Task: estimate the ωB97X-D3(BJ) result for gaseous WCp2H2⁻ (doublet, anion of: bis(cyclopentadienyl)dihydridotungsten) (remark: the ion is at best metastable).
Answer: Hirshfeld charge q(W) 0.15 e, least positive Hirshfeld charge on one cyclopentadienyl ligand -0.51 e, most positive Hirshfeld charge on one cyclopentadienyl ligand -0.34 e, stockholder (Hirshfeld) charge on each H atom attached solely to the central W -0.15 e, Hirshfeld atomic spin population of tungsten 0.57 and lowest Hirshfeld spin population on one cyclopentadienyl ligand 0.09